{"formula": "Co2AgPd", "sg": "P2/m", "case": "-0.5% uniaxial strain along [001]", "xc": "PET-OMat-S (machine-learned potential)", "energy relative to the unstrained cell [meV/atom]": 0.175, "uniaxial stress, positive in tension [GPa]": -0.795}
{"formula": "SnGeSi₂O₈", "sg": "Pm", "case": "-1% (001) biaxial strain", "xc": "GGA-PBEsol", "energy relative to the unstrained cell [meV/atom]": 2.387, "mean in-plane stress, positive in tension [GPa]": -3.807}
{"formula": "Ti2IrNiSi2", "sg": "P21/m", "case": "-0.75% uniaxial strain along [001]", "xc": "PET-OMat-S (machine-learned potential)", "energy relative to the unstrained cell [meV/atom]": 0.568, "uniaxial stress, positive in tension [GPa]": -1.692}
{"formula": "argutite (GeO₂)", "case": "ε_[100] = +1.6%, uniaxial", "xc": "rigid-ion Morse (force field)", "energy relative to the unstrained cell [meV/atom]": 2.466, "uniaxial stress, positive in tension [GPa]": 5.238}
{"formula": "Ta3W2C5", "sg": "C2/m", "case": "-4.5% biaxial strain in the (001) plane", "xc": "PET-OMat-S (machine-learned potential)", "energy relative to the unstrained cell [meV/atom]": 87.23, "mean in-plane stress, positive in tension [GPa]": -31.49}
{"formula": "CoPtPdMn", "sg": "Pmmm", "case": "ε_[010] = -2.4%, uniaxial", "xc": "MACE-MPA-0 (machine-learned potential)", "energy relative to the unstrained cell [meV/atom]": 3.766, "uniaxial stress, positive in tension [GPa]": -3.449}
{"formula": "LiRuN", "sg": "P63mc", "case": "+1.6% biaxial strain in the (0001) plane", "xc": "SevenNet-0 (machine-learned potential)", "energy relative to the unstrained cell [meV/atom]": 2.022, "mean in-plane stress, positive in tension [GPa]": 1.653}
{"formula": "KMoS₂", "sg": "P1̄", "case": "ε_[100] = -2%, uniaxial", "xc": "SevenNet-l3i5 (machine-learned potential)", "remark": "doubtful", "energy relative to the unstrained cell [meV/atom]": 2.020, "uniaxial stress, positive in tension [GPa]": -1.550}
{"formula": "Mg2Zn5O7", "sg": "Cm", "case": "-2.4% biaxial strain in the (001) plane", "xc": "rigid-ion Morse (force field)", "energy relative to the unstrained cell [meV/atom]": 8.925, "mean in-plane stress, positive in tension [GPa]": -4.922}
{"formula": "SrHfO₃", "sg": "P4/mbm", "case": "ε_[110] = +1.5%, uniaxial", "xc": "r²SCAN", "energy relative to the unstrained cell [meV/atom]": 2.544, "uniaxial stress, positive in tension [GPa]": 4.152}
{"formula": "InGaSSe", "sg": "P-3m1", "case": "+2.4% biaxial strain in the (0001) plane", "xc": "PBE+D3(BJ)", "energy relative to the unstrained cell [meV/atom]": 7.792, "mean in-plane stress, positive in tension [GPa]": 2.042}
{"formula": "Ag₂Cu₃", "sg": "R3̄m", "case": "under +1.12% shear between [11̄00] and [0001]", "xc": "SevenNet-l3i5 (machine-learned potential)", "energy relative to the unstrained cell [meV/atom]": 0.144, "shear stress [GPa]": 0.284}
{"formula": "marcasite-type CuSe₂", "case": "+1.6% (001) biaxial strain", "xc": "PET-MAD-S 1.6 (machine-learned potential)", "energy relative to the unstrained cell [meV/atom]": 3.315, "mean in-plane stress, positive in tension [GPa]": 1.644}
{"formula": "Li₂CdZnP₂", "sg": "R3m", "case": "+2% (0001) biaxial strain", "xc": "PET-OMAD-S (machine-learned potential)", "energy relative to the unstrained cell [meV/atom]": 5.521, "mean in-plane stress, positive in tension [GPa]": 2.534}
{"formula": "HfZrMo₂C₄", "sg": "C2/m", "case": "-1.6% (001) biaxial strain", "xc": "MACE-MPA-0 (machine-learned potential)", "energy relative to the unstrained cell [meV/atom]": 11.66, "mean in-plane stress, positive in tension [GPa]": -10.45}
{"formula": "CoNiCu₂", "sg": "Pmm2", "case": "ε_[100] = +2%, uniaxial", "xc": "MACE-MPA-0 (machine-learned potential)", "energy relative to the unstrained cell [meV/atom]": 2.401, "uniaxial stress, positive in tension [GPa]": 3.247}
{"formula": "Heusler MnPd2Ge", "sg": "Fm-3m", "case": "+3% biaxial strain in the (001) plane, other dimensions held", "xc": "CHGNet 0.3.0 (machine-learned potential)", "energy relative to the unstrained cell [meV/atom]": 22.47, "mean in-plane stress, positive in tension [GPa]": 7.446}
{"formula": "Al2PAs", "sg": "R3m", "case": "+4.5% biaxial strain in the (0001) plane, other dimensions held", "xc": "r²SCAN", "energy relative to the unstrained cell [meV/atom]": 51.05, "mean in-plane stress, positive in tension [GPa]": 7.646}
{"formula": "Pb₄Sn₃S₅Se₂", "sg": "R3m", "case": "-1% (0001) biaxial strain", "xc": "PET-MAD-S 1.6 (machine-learned potential)", "energy relative to the unstrained cell [meV/atom]": 1.149, "mean in-plane stress, positive in tension [GPa]": -0.687}
{"formula": "HgCdSTe", "sg": "P3m1", "case": "ε_[112̄0] = +0.75%, uniaxial", "xc": "PET-OMAD-S (machine-learned potential)", "energy relative to the unstrained cell [meV/atom]": 0.166, "uniaxial stress, positive in tension [GPa]": 0.263}
{"formula": "Ge₅Si₃", "sg": "P3m1", "case": "ε_[112̄0] = +0.5%, uniaxial", "xc": "PET-OMAD-S (machine-learned potential)", "energy relative to the unstrained cell [meV/atom]": 0.175, "uniaxial stress, positive in tension [GPa]": 0.548}
{"formula": "Re3S4Cl", "sg": "P-1", "case": "+1.5% biaxial strain in the (001) plane", "xc": "PET-OMAD-S+D3(BJ) (machine-learned potential)", "energy relative to the unstrained cell [meV/atom]": 3.603, "mean in-plane stress, positive in tension [GPa]": 1.922}
{"formula": "BAs", "sg": "P6₃/mmc", "case": "-1% (0001) biaxial strain", "xc": "DFT-LDA", "energy relative to the unstrained cell [meV/atom]": 5.566, "mean in-plane stress, positive in tension [GPa]": -5.103}
{"formula": "LaMnSi₂", "sg": "Cmcm", "case": "-3% (100) biaxial strain", "xc": "GGA-PBEsol", "remark": "doubtful", "energy relative to the unstrained cell [meV/atom]": 21.25}
{"formula": "Cr3FeO6", "sg": "R3", "case": "-3% biaxial strain in the (0001) plane, other dimensions held", "xc": "MACE-MPA-0 (machine-learned potential)", "energy relative to the unstrained cell [meV/atom]": 23.56, "mean in-plane stress, positive in tension [GPa]": -15.02}
{"formula": "α-quartz SiO2", "sg": "P3221", "case": "-0.5% biaxial strain in the (0001) plane", "xc": "non-SCC DFTB (tight binding)", "energy relative to the unstrained cell [meV/atom]": 0.156, "mean in-plane stress, positive in tension [GPa]": -0.390}
{"formula": "Ti₄NbN₅", "sg": "C2/m", "case": "+2.25% biaxial strain in (100), no Poisson relaxation", "xc": "PET-OMAD-S (machine-learned potential)", "energy relative to the unstrained cell [meV/atom]": 17.55, "mean in-plane stress, positive in tension [GPa]": 12.46}
{"formula": "Ga₃Al₂PAs₄", "sg": "R3m", "case": "[0001] axis strained by +2%, remaining dimensions unchanged", "xc": "GFN1-xTB (tight binding)", "energy relative to the unstrained cell [meV/atom]": 3.187, "uniaxial stress, positive in tension [GPa]": 2.174}
{"formula": "Hf₂Te₃S₃", "case": "isolated sheet, strained +2% along both in-plane axes", "xc": "PET-MAD-S 1.6 (machine-learned potential)", "energy relative to the unstrained cell [meV/atom]": 3.747, "mean in-plane stress, positive in tension [N/m]": 1.006}
{"formula": "tetragonal BaTiO₃", "sg": "P4mm", "case": "+2% (001) biaxial strain", "xc": "GGA-PBEsol", "energy relative to the unstrained cell [meV/atom]": 8.978, "mean in-plane stress, positive in tension [GPa]": 5.785}
{"formula": "Ti₄ZnGeC₂", "sg": "P6̄m2", "case": "-1% (101̄0) biaxial strain", "xc": "PET-MAD-S 1.6 (machine-learned potential)", "energy relative to the unstrained cell [meV/atom]": 2.419, "mean in-plane stress, positive in tension [GPa]": -2.938}
{"formula": "Si₄Ge₃Sn", "sg": "Pm", "case": "+1% (001) biaxial strain", "xc": "GGA-PBEsol", "energy relative to the unstrained cell [meV/atom]": 2.214, "mean in-plane stress, positive in tension [GPa]": 1.646}